An O atom (bonded to 2 Ga and 2 Zn at 1.89 to 2.25 Å) in Ga-Zn-O in the amorphous phase (Ga:Zn at. ratio 2:1) (defect-free, melt-quenched sample 6) was studied in LAK on r2SCAN geometries (remark: such values missed their lab check; a learned potential made the glass), where its quadrupole coupling C_Q of ¹⁷O equals 2.62 MHz.

Br_i in Co [Fm-3m, #225] (spin-polarized FM, ground-state site, Br referenced to HBr with H2 released) was studied in r2SCAN on rescaled RPBE geometries (remark: not checked against measurements; the small cell strains the interstitial, raising its energy; this functional tends to overestimate metals' moments), where its solution energy (without zero-point energy) equals 7.61 eV and its solution energy (with zero-point energy from RPBE) equals 7.62 eV.

Within HSE06 on r2SCAN geometries, heavily silicon-doped InAlP2 (P-4m2) with 12.5% indium-site substitution (1.4×10²¹ cm⁻³) (atomically ordered alloy, neutral dopants on a regular lattice, r2SCAN cell of the dopant-free crystal, SOC off) (remark: this method missed its lab check) is found to have a theoretical change in the band gap (undoped host with as many electrons in jellium) of -0.070 eV.

a single Pd adatom on Pt(100) was studied in transition-state theory on r2SCAN+rVV10 (remark: this method missed its lab check on barriers; the prefactor is assumed, and may be tenfold off), where its rate per path of exchange with a surface atom (25 °C) equals 11 s⁻¹, its rate per path of exchange with a surface atom (100 °C) equals 2100 s⁻¹, its rate per path of exchange with a surface atom (250 °C) equals 840000 s⁻¹ and its rate per path of exchange with a surface atom (400 °C) equals 2.4e+07 s⁻¹.

C on Si's site next to vanadium (V, which isn't a vacancy) on Si's site in 4H-SiC [P63mc] (4H polytype, charge +1, Cs symmetry, local vibrational mode: the 3rd highest of 6 found about its light atoms, in a phonon gap) was studied in RPBE at r2SCAN's lattice (remark: its lab check passed, but had no case like this; the defect has a further local mode, which wasn't calculated), where its harmonic wavenumber equals 713 cm-1.

The band of the rock of CH3 bonded to Ir (mixed with the rock of CH3 bonded to Ga; 2 modes per cell) at the reacting site after the step GaMe3 → GaMe2* + Me* on pristine Ir(111) (cell covering 1.0 square nanometres) was studied in r2SCAN+rVV10 (remark: not checked against measurements; the product may have lower forms), where its infrared intensity (per cell, field normal to the surface) equals 11 km/mol.

A C atom (in a molecule with no bond to the surface; bonded to 3 H and N; one of 2 alike) of intact adsorbed SiMe3(NMe2) on surface-hydroxylated (0001) α-Al2O3 (areal density of bridging OH = 15.3 nm⁻²) (adsorbed at a surface density of 0.73 × 10¹⁴ per cm²) was studied in r2SCAN+rVV10, where its shortest bond length C-H equals 1.09 Å, its longest bond length C-H equals 1.10 Å, its bond length C-N equals 1.46 Å and its height above the adsorbate-free surface's top heavy atom equals 3.1 Å.

Within r2SCAN+rVV10, tetragonal (P42/nmc) ZrO2 with Tb on 12.5% of the cation sites and compensating vacancies on 3.12% of the O sites (stress-free, one quasi-random Zr28Tb4O62 cell) is found to have an effective coordination number of Tb of 7.8, a mean bond length of Tb of 2.351 Å, an effective coordination number of Zr of 6.7, a mean bond length of Zr of 2.154 Å, an effective coordination number of O of 3.5 and a mean bond length of O of 2.173 Å.

an additional F atom in a-Ir45Ta55 (averaged over structural models) was studied in r2SCAN on a learned potential's geometries (remark: a learned potential made the glass; too high, as those sites weren't relaxed in DFT), where its median energy of its other sites above the most stable equals 1.96 eV.

a Si vacancy with added 3 H near the interface of HfO2/SiO2 on Si(001) (3.0 Å into the Si from interface 1, the upper (001) face of Si against SiO2) was studied in r²SCAN (remark: one site in one model; not checked against measurements), where its binding energy (positive if bound) relative to 3 free H atoms (Fermi level at the CBM of Si) equals 9.02 eV.

Within r2SCAN+rVV10, the reaction Si3H8(g) → Si2H5* + SiH3* (dissociative adsorption) at two neighbouring top atoms (bare Si and bare Si) on otherwise H-passivated Si(111) surface (cell cross-section 1.15 nm² parallel to the surface) (remark: this method missed its lab check on barriers; a lower path may exist) is found to have an activation barrier (from the adsorbed state) of 0.52 eV, a transition-state energy (relative to the separated reactants) of 0.13 eV, a reverse barrier of 2.96 eV and an overall barrier (largest rise from any state to a later one) of 0.52 eV.

a lone Ga ad-atom directly on RuAl(110), with no layer in between was studied in RPBE (remark: the same calculation in r2SCAN+rVV10 missed its lab check on metal adatoms), where its adsorption energy from the free atom (negative if bound) equals -3.166 eV.

Within HSE06 (relaxed in HSE06), oxygen vacancy in amorphous Sn–Zn–O (Sn:Zn = 1:1) (averaged over sites, Fermi level at EC, chemical potential from ½O2) (remark: a learned potential made the glass; not checked against measurements; some of its traps are shallow in r2SCAN, and may ionise in a larger cell) is found to have a formation energy (charge 0) of 3.11 eV.

Within r2SCAN+rVV10, a Ti atom (bonded to 4 O, and to O of the surface) of intact adsorbed Ti(OiPr)4 on clean (100) surface of MgO (adsorbed at a surface density of 0.57 × 10¹⁴ per cm²) is found to have a shortest bond length Ti-O of 1.91 Å, a longest bond length Ti-O of 1.92 Å, a bond length Ti-O (to the surface) of 1.83 Å and a height above the adsorbate-free surface's top heavy atom of 2.1 Å.

Within rev-vdW-DF2, atomic O adsorbed on Al/Rh-terminated RhAl(110) precovered with 6.9 Al(CH3) per nm² (1.01 nm² cell) (remark: this method missed its lab check on clean surfaces; an adsorbed state may be short-lived) is found to have a formation energy (against H2O(g) and H2(g)) of 0.64 eV and a change in adsorption energy from the clean surface (positive if weaker) of 1.20 eV.

a single Mn adatom at a B step (with a triangular microfacet) of Re(0001) was studied in transition-state theory on r2SCAN+rVV10 (remark: this method missed its lab check on barriers), where its rate per path of hopping on the terrace (25 °C) equals 2.5e+10 s⁻¹ and its rate per path of hopping on the terrace (100 °C) equals 5.8e+10 s⁻¹.

The adsorbed product of the step O-Co(C5H5)* + H2S → O-Co(SH)* + CpH (earlier: CoCp2 binds at O-H and loses Cp as CpH) on SiO2(101) (α-cristobalite, single SiOH: 4.9 nm⁻²) (adsorbed at a surface density of 0.61 × 10¹⁴ per cm²) was studied in r2SCAN on r2SCAN+rVV10 geometries (remark: the product may have lower forms), where its shift of the vacuum level by the adsorbate (relative to the adsorbate-free surface) equals 0.03 eV.

the aqueous conversion of [Cr(C6H5O7)(OH)(H2O)2]⁻ (octahedral, quartet, ligand bound by 1 alcohol O and 2 carboxyl O, protonated at carboxyl O) to [Cr(C6H4O7)(H2O)3]⁻ (octahedral, quartet, ligand bound by 1 alcohol O and 2 carboxyl O) (balanced by liquid water; ligand, in any protonation state: citrate) was studied in ωB97M-V/SMD//B3LYP-D4 with no outer waters (remark: not checked against measurements), where its standard Gibbs energy change at 25 °C equals 17.5 kJ/mol.

Within r²SCAN, the V_Ti–Ni_Ti center in TiN (in the energetically most favorable arrangement on its migration route) (remark: not checked against measurements) is found to have a relaxation volume of -2.4 Å³.

An ordered monolayer of the amine C4H11N (R-NH2 → RNH2*, R = butyl) on clean nickel (111) surface (areal density 4.81 nm⁻², 1-molecule supercell) was studied in BEEF-vdW on rev-vdW-DF2 geometries (remark: not checked against measurements; uncertain by about 0.2 μB), where its change in the ferromagnetic slab's spin moment on coating equals -0.2 μB per molecule.

substitutionally Ga-doped Zn2SnO4 (P4122) (6.25% of Zn sites, 1.5×10²¹ cm⁻³) (periodically repeated neutral dopants, site with 6 O neighbors and point symmetry 2, r2SCAN lattice constants of the pristine host, no SOC) was studied in r²SCAN (remark: the same calculation in HSE06 missed its lab check; another form is close in energy, and other methods may prefer it), where its rise of the absorption edge (undoped host with as many electrons in rigid bands) equals 1.375 eV, its optical effective mass (undoped host with as many electrons in rigid bands) equals 0.471 m_e and its unscreened plasma energy (undoped host with as many electrons in rigid bands) equals 2.13 eV.

Within BEEF-vdW on rev-vdW-DF2 geometries, an ordered monolayer of the sulfonic acid C4H10O3S (R-SO3H → RSO3* + H*, R = butyl, H* on a surface anion) on bare (10-10) surface of GaN (areal density 4.06 nm⁻², 2-molecule supercell) (remark: not checked against measurements) is found to have a reaction energy per molecule (from the uncoated surface and the gas, negative if favourable) of -3.48 eV.

Within r2SCAN+rVV10, the reaction Si-O + HCl → Si-Cl + H-O of one molecule with one Si-O bond in a-Al2SiO5 (pristine network before the molecule arrives, at one representative 1.63 Å bond from the attacked Si in its SiO4 unit to the leaving O, which bridges 2 Si at 137°) (remark: a learned potential made the glass) is found to have a Bader charge of the attacked Si of 3.26 e and a Bader charge of the leaving O of -1.64 e.

Within optB88-vdW on rev-vdW-DF2 geometries, an ordered monolayer of the alcohol C8H18O (R-OH → RO* + ½ H2, R = octyl) on clean copper (100) surface (areal density 5.26 nm⁻², 2-molecule supercell) (remark: not checked against measurements; noisy by about 0.05 eV) is found to have a work function of the uncoated surface of 4.84 eV.

the rupture of the B–O bond of B(OH)2-OSi(OH)3 (a molecular model of borosilicate glass) by the HF2⁻ anion in water (1 further explicit water, etchant at 1 mol/L, associative path) was studied in r2SCAN-D4/SMD//B3LYP-D4 (remark: this method missed its lab check; the change with temperature is unreliable; with so few waters the barrier may be far off), where its log10 of the Eyring rate per bond in s⁻¹ (80 °C, 1 mol/L of etchant) equals 5.9.

Within HSE06, the Zn_In–Zn_In center in bixbyite In2O3 (charge -1, spin 1/2, on the In site with 6 O at a mean 2.18 Å and the In site with 6 O at a mean 2.19 Å, about C1 symmetry, nucleus: O with 1 Zn at 2.07 Å and 2 In at 2.25 Å, with the most spin) (remark: this charge is never the stable one) is found to have an isotropic ¹⁷O hyperfine coupling a of -37.8 MHz, an axial ¹⁷O hyperfine coupling b (A∥ = a + 2b) of -112 MHz, a quadrupole coupling eQVzz/h of ¹⁷O of -13.0 MHz, a field-gradient asymmetry η of 0.07, a net spin on the atom (in its Voronoi cell) of 0.745 electrons and a net s spin on the atom (in its PAW sphere) of 0.010 electrons.

HfO2:(Y,Ta) in the polar Pca2₁ phase, on 6.25% and 6.25% of cation sites respectively (ε = -2% (biaxial), (001) film, Hf28Y2Ta2O64 SQS supercell, uniform P reversal, oxygen moving across the cation planes via a Pbcm structure) was studied in HSE06 on r2SCAN+rVV10 geometries (remark: not checked against measurements), where its switching barrier equals 161.5 meV per formula unit.

the gas-phase ion-pair formation e⁻ + ScCl2(NEtMe) → ScCl(NEtMe)⁺ + Cl⁻ + e⁻ was studied in CCSD(T)//ωB97X-D3(BJ) (remark: not checked against measurements), where its thermochemical threshold energy at 0 K equals 7.59 eV.

Li migration by the vacancy mechanism in IrSi [Pnma] (on Si's site, paired with a vacancy of Si, axes b < a < c) was studied in PBEsol on r2SCAN geometries (remark: not checked against measurements), where its solute-vacancy binding energy (positive if they attract) equals 0.10 eV.

Within GGA-PBEsol, wurtzite GaN with 16.7% Ca and 16.7% Hf on the cation sublattice (biaxially strained (-2%) (0001) film, single Ga32Ca8Hf8N48 SQS, coherent polarization reversal through the layered hexagonal phase) (remark: the same calculation in r2SCAN+rVV10 missed its lab check; real films switch at far lower fields) is found to have an intrinsic coercive field from the path's steepest slope (forward) of 31.0 MV/cm and an intrinsic coercive field from the path's steepest slope (backward) of 36.5 MV/cm.

the GaSe-type In2SeTe bilayer (upper layer Te-In-In-Se, lower layer Se-In-In-Te, from the bottom) sliding from AbbA BccB to AbbA CaaC stacking (stacking notation starts at the bottom, capitals mark anions) was studied in optB86b-vdW (remark: not checked against measurements; sensitive to the choice of valence shells), where its energy of a shear domain wall (Frenkel-Kontorova model) equals 0.643 eV/nm, its energy of a tensile domain wall (Frenkel-Kontorova model) equals 1.058 eV/nm and its width of a tensile domain wall (Frenkel-Kontorova model) equals 5.38 nm.

Within G0W0@ωB97X-D3(BJ)//ωB97X-D3(BJ), gaseous PI3 (name: phosphorus triiodide) is found to have a binding energy of occupied level 7 (counted from the highest, with levels of like energy grouped) of 18.0 eV.